Computed values

[DFT (r2SCAN)] Heusler Ni2MnSn: epitaxial strain on Co(0001) (best simple symmetry-preserving lattice match) = 0.6 %